DFT results

* TiNiGe, (110) slab, about 8 Å thick (on the ordered crystal's own axes): PBEsol+DMFT largest lasting moment of a d shell in the paramagnet 0.210 μB, largest instantaneous moment of a d shell 1.627 μB
* LaCrAs2, (11-20) film, about 8 Å thick (on the ordered crystal's own axes), with Pr for the outermost La: PBEsol+DMFT largest lasting moment of a d shell in the paramagnet 3.693 μB, largest instantaneous moment of a d shell 3.881 μB
* SrLaRu2Ge2 (P4mm), neutral vacancy on the strontium sublattice (V_Sr), 24-atom cell: PBEsol+DMFT largest lasting moment of a d shell in the paramagnet 0.063 μB, largest instantaneous moment of a d shell 1.478 μB
* VSn (P6/mmm): PBEsol+DMFT largest lasting moment of a d shell in the paramagnet 0.490 μB, largest instantaneous moment of a d shell 1.977 μB, mass enhancement of the quasiparticles 1.558